{"formula": "Cu3Ga3SiSe8", "sg": "P-4", "case": "temperature: 300", "xc": "hybrid DFT (HSE06)", "phonon thermal conductivity in the direction of highest conductivity at 300 K from HSE06 Boltzmann transport calculations [W/(m·K)]": 5.88, "mean lattice contribution to the thermal conductivity at 300 K with all elements monoisotopic (Boltzmann equation, HSE06) [W/(m·K)]": 5.24, "four-phonon scattering fraction for heat-carrying phonons at 300 K (BTE, HSE06) [%]": 10.0, "κ-weighted median phonon MFP (HSE06, BTE, 300 K) [nm]": 164.9, "aa component of the lattice thermal conductivity tensor at 300 K (phonon Boltzmann equation, DFT-HSE06) [W/(m·K)]": 4.86, "phononic thermal conductivity κph parallel to the crystallographic b axis at 300 K from the BTE at the HSE06 level [W/(m·K)]": 4.86}
{"formula": "trigonal Fe10Al6B (10-10) surface", "sg": "P-31m, no. 162", "xc": "DFT (r2SCAN)", "surface energy γ [J/m²]": 2.11}
{"formula": "Ba3ScTe5", "sg": "P63/mcm", "case": "(21-30) surface", "xc": "r2SCAN+rVV10", "work function Φ [eV]": 2.85}
{"formula": "orthorhombic Sr3Cu4Zn4", "sg": "Immm, no. 71", "xc": "DFT (r2SCAN)", "E_f [eV per atom]": -0.14}